Calculations on intermetallic TaNb5Mo6 [Immm] with SevenNet-0 (machine-learned potential) yield a Voigt–Reuss–Hill shear modulus of 36.54 GPa, an aggregate Young's modulus Y (VRH) of 104.0 GPa, a Poisson's ratio (Hill) of 0.423, a polycrystalline longitudinal sound velocity of 5.261 km/s, an aggregate shear-wave velocity VS of 1.917 km/s and a Debye temperature (elastic) of 252.1 K.

Calculations on VSeTe [P3m1] with rVV10 (remark: doubtful: the cell is unstable against strain in DFT) yield a Voigt–Reuss–Hill shear modulus of 15.36 GPa, an aggregate Young's modulus Y (VRH) of 40.19 GPa, a single-crystal elastic constant C11 of 68.70 GPa, a single-crystal elastic constant C12 of 34.48 GPa, a single-crystal elastic constant C13 of 19.59 GPa and a single-crystal elastic constant C33 of 43.63 GPa.

With PET-OMat-S (machine-learned potential), we obtain for cesium thallium zinc phosphide (CsTlZn2P2) [P-3m1] a Voigt–Reuss–Hill shear modulus of 18.80 GPa, an aggregate Young's modulus Y (VRH) of 48.17 GPa, a single-crystal elastic constant C11 of 90.34 GPa, a single-crystal elastic constant C12 of 32.58 GPa, a single-crystal elastic constant C13 of 14.94 GPa and a single-crystal elastic constant C33 of 47.73 GPa.

Calculations on Sr3PbS4 [P4/mmm] with PET-OMat-S+D3(BJ) (machine-learned potential) yield a Voigt–Reuss–Hill shear modulus of 32.55 GPa, an aggregate Young's modulus Y (VRH) of 81.00 GPa, a single-crystal elastic constant C11 of 93.81 GPa, a single-crystal elastic constant C12 of 47.94 GPa, a single-crystal elastic constant C13 of 16.15 GPa and a single-crystal elastic constant C33 of 126.8 GPa.

Calculations on Cs5AuO2Te [P4/mmm] with SevenNet-l3i5 (machine-learned potential) yield a Voigt–Reuss–Hill shear modulus of 5.70 GPa, an aggregate Young's modulus Y (VRH) of 15.31 GPa, a single-crystal elastic constant C11 of 27.24 GPa, a single-crystal elastic constant C12 of 7.70 GPa, a single-crystal elastic constant C13 of 10.70 GPa and a single-crystal elastic constant C33 of 34.15 GPa.

With DFT (PBEsol), we obtain for Lu2Si2S7 [C2/m] a Voigt–Reuss–Hill shear modulus of 25.81 GPa, an aggregate Young's modulus Y (VRH) of 67.36 GPa, a Poisson's ratio (Hill) of 0.305, a polycrystalline longitudinal sound velocity of 4.718 km/s and an aggregate shear-wave velocity VS of 2.499 km/s.

Calculations on SnGe5SeTe5 [Pm] with PET-OMat-S (machine-learned potential) yield a Voigt–Reuss–Hill shear modulus of 18.30 GPa, an aggregate Young's modulus Y (VRH) of 45.74 GPa, a Poisson's ratio (Hill) of 0.250, a polycrystalline longitudinal sound velocity of 3.073 km/s, an aggregate shear-wave velocity VS of 1.774 km/s and a Debye temperature (elastic) of 191.9 K.

With PET-MAD-S 1.6 (machine-learned potential), we obtain for Ga7Bi3As2Sb2 [R3m] a Voigt–Reuss–Hill shear modulus of 29.49 GPa, an aggregate Young's modulus Y (VRH) of 73.72 GPa, a single-crystal elastic constant C11 of 91.76 GPa, a single-crystal elastic constant C12 of 29.35 GPa, a single-crystal elastic constant C13 of 24.75 GPa and a single-crystal elastic constant C33 of 100.7 GPa.

With MACE-MPA-0 (machine-learned potential), we obtain for InAl3Sb3As [P3m1] a Voigt–Reuss–Hill shear modulus of 22.69 GPa, an aggregate Young's modulus Y (VRH) of 59.00 GPa, a single-crystal elastic constant C11 of 77.59 GPa, a single-crystal elastic constant C12 of 35.64 GPa, a single-crystal elastic constant C13 of 29.37 GPa and a single-crystal elastic constant C33 of 100.8 GPa.

Calculations on Zr6O2N [P-31m] with SevenNet-0 (machine-learned potential) yield a Voigt–Reuss–Hill shear modulus of 56.85 GPa, an aggregate Young's modulus Y (VRH) of 154.9 GPa, a single-crystal elastic constant C11 of 296.0 GPa, a single-crystal elastic constant C12 of 154.8 GPa, a single-crystal elastic constant C13 of 137.3 GPa and a single-crystal elastic constant C33 of 250.8 GPa.

With MACE-MPA-0 (machine-learned potential), we obtain for titanium niobium carbide (Ti3NbC3) [Cmcm] a Voigt–Reuss–Hill shear modulus of 140.3 GPa, an aggregate Young's modulus Y (VRH) of 353.0 GPa, a Poisson's ratio (Hill) of 0.258, a polycrystalline longitudinal sound velocity of 8.823 km/s, an aggregate shear-wave velocity VS of 5.036 km/s and a Debye temperature (elastic) of 734.1 K.

With MACE-MPA-0 (machine-learned potential), we obtain for intermetallic PtCu5Ti4 [P3m1] a Voigt–Reuss–Hill shear modulus of 15.31 GPa, an aggregate Young's modulus Y (VRH) of 44.14 GPa, a single-crystal elastic constant C11 of 134.9 GPa, a single-crystal elastic constant C12 of 128.2 GPa, a single-crystal elastic constant C13 of 98.88 GPa and a single-crystal elastic constant C33 of 215.9 GPa.